Computed values

Within r2SCAN, Ga substituting for Ge in Cu2GeSSe2 (space group Cm) (1 in 5) is found to have a substitution energy of -1.2 eV. IrBaO4 (space group C2/c, no. 15) was studied in r2SCAN, where its energy of formation equals -1.6 eV per atom. Rh2ZrSc (space group P4/mmm, no. 123) was studied in vdW-DF2, where its density of states within about 0.4 eV of the Fermi level equals 0.833 states/eV per atom. Within PBEsol, a neutral Ti monovacancy (next to 7 Rh and 1 Ti) in Rh3Ti4 (space group R-3, no. 148) (28-atom cell, Rh-rich) is found to have a defect formation energy of 0.9 eV. Within PBEsol, the Bi2RhMg6(10-10) surface (space group P-62m, no. 189) (7.0 Å film) is found to have a surface energy of 0.5 J/m². Within r2SCAN, a neutral Fe monovacancy in FeVTa6 (space group I4/mmm, no. 139) (32-atom cell) is found to have a mean outward shift of the defect site's first shell of neighbours of -0.023 Å and a largest shift of a host atom of 0.051 Å. A Ni atom occupying a Pd lattice site in Pd2Ti (space group I4/mmm, no. 139) (1 in 18) was studied in PBEsol, where its density of states within about 0.4 eV of the Fermi level equals 0.666 states/eV per atom. the L12 Fe3Ge(111) surface (6.2 Å film) was studied in PET-OMat-S (machine-learned potential), where its surface energy equals 1.6 J/m². A 2D slab of 4H-PbI2 (2 layers) was studied in r2SCAN+D3(BJ), where its cleavage energy equals 0.2 J/m². the Sn2Pb3Se5(100) surface (space group Immm, no. 71) (8.5 Å film) was studied in PBEsol, where its electron affinity equals 3.7 eV. Within HSE06, the (11-20) surface of RuIrPd (space group P3m1) (6.8 Å film) is found to have a computed band gap of 0.0 eV. Within rSCAN, a neutral Na monovacancy in RhLiNa2H6 (space group Fm-3m, no. 225) (40-atom cell) is found to have a net spin moment of the cell of 1 μB and a largest spin moment on one atom of 0.150 μB.